Computed values

- Sc single atom on defective free-standing 1H-WSe2 monolayer with one missing W atom, at its deepest site: r2SCAN+rVV10 (remark: the spin state depends on the k-mesh) Hirshfeld spin moment of Sc 0.24 μB, total magnetisation 3 μB